Calculated properties

- trigonal Pb2SrCs3F9 [P-3m1]: r2SCAN shifted to the HSE06 gap + spin-orbit coupling photon energy hν at the 1 per micron onset of direct absorption 4.38 eV, theoretical absorption edge offset above E_g 0.04 eV, photon energy hν at the 10 per micron onset of direct absorption 5.17 eV, α_direct at λ = 589 nm 0.00 per μm, theoretical maximum power conversion efficiency of a 0.5 μm thick solar cell from direct absorption 0.0 %
- trigonal LaH2I [P-3m1]: r2SCAN+rVV10 shifted to the HSE06 gap photon energy hν at the 1 per micron onset of direct absorption 3.43 eV, theoretical absorption edge offset above E_g 0.52 eV, photon energy hν at the 10 per micron onset of direct absorption 3.55 eV, α_direct at λ = 589 nm 0.00 per μm, theoretical maximum power conversion efficiency of a 0.5 μm thick solar cell from direct absorption 1.3 %
- GaIF [P-1]: r2SCAN+rVV10 shifted to the HSE06 gap photon energy hν at the 1 per micron onset of direct absorption 3.72 eV, theoretical absorption edge offset above E_g 0.59 eV, photon energy hν at the 10 per micron onset of direct absorption 4.17 eV, α_direct at λ = 589 nm 0.00 per μm, theoretical maximum power conversion efficiency of a 0.5 μm thick solar cell from direct absorption 0.9 %
- triclinic RbZn2HP2O8 [P-1]: r2SCAN shifted to the HSE06 gap photon energy hν at the 1 per micron onset of direct absorption 6.80 eV, theoretical absorption edge offset above E_g 0.84 eV, photon energy hν at the 10 per micron onset of direct absorption 7.49 eV, α_direct at λ = 589 nm 0.00 per μm, theoretical maximum power conversion efficiency of a 0.5 μm thick solar cell from direct absorption 0.0 %
- monoclinic Al2VO7H3 [C2/m]: r2SCAN shifted to the HSE06 gap photon energy hν at the 1 per micron onset of direct absorption 5.26 eV, theoretical absorption edge offset above E_g 0.07 eV, photon energy hν at the 10 per micron onset of direct absorption 5.41 eV, α_direct at λ = 589 nm 0.00 per μm, theoretical maximum power conversion efficiency of a 0.5 μm thick solar cell from direct absorption 0.0 %
- Na3TcCl7 [Cm]: r2SCAN+rVV10 shifted to the HSE06 gap photon energy hν at the 1 per micron onset of direct absorption 3.21 eV, theoretical absorption edge offset above E_g 0.04 eV, photon energy hν at the 10 per micron onset of direct absorption 3.38 eV, α_direct at λ = 589 nm 0.00 per μm, theoretical maximum power conversion efficiency of a 0.5 μm thick solar cell from direct absorption 2.6 %
- K2NiP2O6 [R-3m]: r2SCAN+U shifted to the HSE06 gap photon energy hν at the 1 per micron onset of direct absorption 5.03 eV, theoretical absorption edge offset above E_g 0.04 eV, photon energy hν at the 10 per micron onset of direct absorption 5.04 eV, α_direct at λ = 589 nm 0.00 per μm, theoretical maximum power conversion efficiency of a 0.5 μm thick solar cell from direct absorption 0.0 %
- trigonal IrAsCl2 [P3m1]: r2SCAN shifted to the HSE06 gap + spin-orbit coupling photon energy hν at the 1 per micron onset of direct absorption 2.98 eV, theoretical absorption edge offset above E_g 0.26 eV, photon energy hν at the 10 per micron onset of direct absorption 3.26 eV, α_direct at λ = 589 nm 0.00 per μm, theoretical maximum power conversion efficiency of a 0.5 μm thick solar cell from direct absorption 4.6 %
- orthorhombic AgCaF3 [Pnma]: r2SCAN shifted to the HSE06 gap photon energy hν at the 1 per micron onset of direct absorption 5.04 eV, theoretical absorption edge offset above E_g 0.82 eV, photon energy hν at the 10 per micron onset of direct absorption 7.08 eV, α_direct at λ = 589 nm 0.00 per μm, theoretical maximum power conversion efficiency of a 0.5 μm thick solar cell from direct absorption 0.0 %
- monoclinic HgBaF4 [C2/c]: r2SCAN shifted to the HSE06 gap photon energy hν at the 1 per micron onset of direct absorption 5.32 eV, theoretical absorption edge offset above E_g 0.84 eV, photon energy hν at the 10 per micron onset of direct absorption 6.14 eV, α_direct at λ = 589 nm 0.00 per μm, theoretical maximum power conversion efficiency of a 0.5 μm thick solar cell from direct absorption 0.0 %
- K2AlCl4F [P4/mmm]: r2SCAN+rVV10 shifted to the HSE06 gap photon energy hν at the 1 per micron onset of direct absorption 6.85 eV, theoretical absorption edge offset above E_g 0.57 eV, photon energy hν at the 10 per micron onset of direct absorption 8.33 eV, α_direct at λ = 589 nm 0.00 per μm, theoretical maximum power conversion efficiency of a 0.5 μm thick solar cell from direct absorption 0.0 %
- monoclinic Bi3O4F [C2/c]: r2SCAN shifted to the HSE06 gap photon energy hν at the 1 per micron onset of direct absorption 3.63 eV, theoretical absorption edge offset above E_g 0.06 eV, photon energy hν at the 10 per micron onset of direct absorption 4.34 eV, α_direct at λ = 589 nm 0.00 per μm, theoretical maximum power conversion efficiency of a 0.5 μm thick solar cell from direct absorption 0.8 %